Simulation summary

[DSH] LiScPtSi in F-43m, -2% biaxial strain in the (001) plane: calculated Eg = 1.30 eV